{"formula": "GeSiCSn", "sg": "Pmm2", "case": "external pressure of 3 GPa", "xc": "GGA-PBEsol", "longest C bond length in the first coordination shell [Å]": 1.888, "change in cell volume [%]": -2.906}
{"formula": "theta-triiron carbide", "case": "under uniaxial strain of -1% in the [001] direction", "xc": "GGA-PBE", "longest C bond length in the first coordination shell [Å]": 2.008, "average lateral strain [%]": 0.313}